Ba2BiInSe5 (space group Cmc21) by r2SCAN+rVV10 → single-axis rms displacement u_rms (Ba, 0 K) 0.041 Å, single-axis rms displacement u_rms (Bi, 0 K) 0.037 Å, single-axis rms displacement u_rms (In, 0 K) 0.042 Å, single-axis rms displacement u_rms (Se, 0 K) 0.046 Å
monoclinic ZnGeAsP (space group Cc) by DFT (r2SCAN) → single-axis rms displacement u_rms (Zn, 0 K) 0.046 Å, single-axis rms displacement u_rms (Ge, 0 K) 0.040 Å, single-axis rms displacement u_rms (As, 0 K) 0.040 Å, single-axis rms displacement u_rms (P, 0 K) 0.047 Å
orthorhombic NbOF3 (space group Aem2) by r2SCAN+rVV10 → single-axis rms displacement u_rms (Nb, 0 K) 0.035 Å, single-axis rms displacement u_rms (O, 0 K) 0.062 Å, single-axis rms displacement u_rms (F, 0 K) 0.067 Å
monoclinic Ag2TeSeS2 (space group Cc) by r2SCAN+rVV10 → single-axis rms displacement u_rms (Ag, 0 K) 0.057 Å, single-axis rms displacement u_rms (Te, 0 K) 0.042 Å, single-axis rms displacement u_rms (Se, 0 K) 0.048 Å, single-axis rms displacement u_rms (S, 0 K) 0.059 Å
Cd2FeGeO4 (space group P1) by r2SCAN+U → single-axis rms displacement u_rms (Cd, 0 K) 0.044 Å, single-axis rms displacement u_rms (Fe, 0 K) 0.047 Å, single-axis rms displacement u_rms (Ge, 0 K) 0.037 Å, single-axis rms displacement u_rms (O, 0 K) 0.062 Å
monoclinic Cu2MgSiTeSe3 (space group Cm) by DFT (r2SCAN) → single-axis rms displacement u_rms (Cu, 0 K) 0.054 Å, single-axis rms displacement u_rms (Mg, 0 K) 0.063 Å, single-axis rms displacement u_rms (Si, 0 K) 0.049 Å, single-axis rms displacement u_rms (Te, 0 K) 0.040 Å, single-axis rms displacement u_rms (Se, 0 K) 0.043 Å
tetragonal Cu2FeInS4 (space group I-42m) by DFT (r2SCAN) → single-axis rms displacement u_rms (Cu, 0 K) 0.053 Å, single-axis rms displacement u_rms (Fe, 0 K) 0.046 Å, single-axis rms displacement u_rms (In, 0 K) 0.042 Å, single-axis rms displacement u_rms (S, 0 K) 0.051 Å
monoclinic Na2Ti6O13 (space group C2/m) by DFT (r2SCAN) → single-axis rms displacement u_rms (Na, 0 K) 0.090 Å, single-axis rms displacement u_rms (Ti, 0 K) 0.039 Å, single-axis rms displacement u_rms (O, 0 K) 0.058 Å
monoclinic YTiSi2O7 (space group C2) by r2SCAN+U → single-axis rms displacement u_rms (Y, 0 K) 0.036 Å, single-axis rms displacement u_rms (Ti, 0 K) 0.039 Å, single-axis rms displacement u_rms (Si, 0 K) 0.040 Å, single-axis rms displacement u_rms (O, 0 K) 0.056 Å
rhombohedral Pd3S2 (space group R32) by DFT (r2SCAN) → single-axis rms displacement u_rms (Pd, 0 K) 0.039 Å, single-axis rms displacement u_rms (S, 0 K) 0.049 Å
monoclinic Be2Ge2As3P (space group C2) by DFT (r2SCAN) → single-axis rms displacement u_rms (Be, 0 K) 0.066 Å, single-axis rms displacement u_rms (Ge, 0 K) 0.039 Å, single-axis rms displacement u_rms (As, 0 K) 0.039 Å, single-axis rms displacement u_rms (P, 0 K) 0.047 Å
orthorhombic NbO2I (space group Pnma) by r2SCAN+rVV10 → single-axis rms displacement u_rms (Nb, 0 K) 0.032 Å, single-axis rms displacement u_rms (O, 0 K) 0.059 Å, single-axis rms displacement u_rms (I, 0 K) 0.041 Å
Cu3POSe3 (space group Cm) by DFT (r2SCAN) → single-axis rms displacement u_rms (Cu, 0 K) 0.057 Å, single-axis rms displacement u_rms (P, 0 K) 0.046 Å, single-axis rms displacement u_rms (O, 0 K) 0.064 Å, single-axis rms displacement u_rms (Se, 0 K) 0.044 Å
orthorhombic TlH2PO3 (space group Pna21) by DFT (r2SCAN) → single-axis rms displacement u_rms (Tl, 0 K) 0.046 Å, single-axis rms displacement u_rms (H, 0 K) 0.136 Å, single-axis rms displacement u_rms (P, 0 K) 0.056 Å, single-axis rms displacement u_rms (O, 0 K) 0.079 Å
orthorhombic TeS (space group P212121) by r2SCAN+rVV10 → single-axis rms displacement u_rms (Te, 0 K) 0.049 Å, single-axis rms displacement u_rms (S, 0 K) 0.066 Å
triclinic BaAgPdF6 (space group P1) by DFT (r2SCAN) → single-axis rms displacement u_rms (Ag, 0 K) 0.056 Å, single-axis rms displacement u_rms (Ba, 0 K) 0.039 Å, single-axis rms displacement u_rms (Pd, 0 K) 0.037 Å, single-axis rms displacement u_rms (F, 0 K) 0.069 Å
rhombohedral CdGaSbTe (space group R3m) by r2SCAN+rVV10 → single-axis rms displacement u_rms (Cd, 0 K) 0.048 Å, single-axis rms displacement u_rms (Ga, 0 K) 0.047 Å, single-axis rms displacement u_rms (Sb, 0 K) 0.041 Å, single-axis rms displacement u_rms (Te, 0 K) 0.042 Å
ZnMn2SnO6 (space group R3) by r2SCAN+U → single-axis rms displacement u_rms (Zn, 0 K) 0.043 Å, single-axis rms displacement u_rms (Mn, 0 K) 0.038 Å, single-axis rms displacement u_rms (Sn, 0 K) 0.031 Å, single-axis rms displacement u_rms (O, 0 K) 0.054 Å
monoclinic Cu2Ga2Te3S (space group C2) by r2SCAN+rVV10 → single-axis rms displacement u_rms (Cu, 0 K) 0.052 Å, single-axis rms displacement u_rms (Ga, 0 K) 0.045 Å, single-axis rms displacement u_rms (Te, 0 K) 0.038 Å, single-axis rms displacement u_rms (S, 0 K) 0.050 Å
Cs2Sr2(CO3)3 (space group I213) by DFT (r2SCAN) → single-axis rms displacement u_rms (Cs, 0 K) 0.046 Å, single-axis rms displacement u_rms (Sr, 0 K) 0.045 Å, single-axis rms displacement u_rms (C, 0 K) 0.057 Å, single-axis rms displacement u_rms (O, 0 K) 0.076 Å
K2TlBr3 (space group Immm) by r2SCAN+rVV10 → single-axis rms displacement u_rms (K, 0 K) 0.067 Å, single-axis rms displacement u_rms (Tl, 0 K) 0.048 Å, single-axis rms displacement u_rms (Br, 0 K) 0.058 Å
triclinic GaSe2 (space group P1) by r2SCAN+rVV10 → single-axis rms displacement u_rms (Ga, 0 K) 0.046 Å, single-axis rms displacement u_rms (Se, 0 K) 0.046 Å
orthorhombic Mn(OH)Cl (space group Pnma) by r2SCAN+U+rVV10 → single-axis rms displacement u_rms (Mn, 0 K) 0.053 Å, single-axis rms displacement u_rms (O, 0 K) 0.063 Å, single-axis rms displacement u_rms (H, 0 K) 0.147 Å, single-axis rms displacement u_rms (Cl, 0 K) 0.059 Å
hexagonal Tl3PO4 (space group P63) by DFT (r2SCAN) → single-axis rms displacement u_rms (Tl, 0 K) 0.043 Å, single-axis rms displacement u_rms (P, 0 K) 0.047 Å, single-axis rms displacement u_rms (O, 0 K) 0.069 Å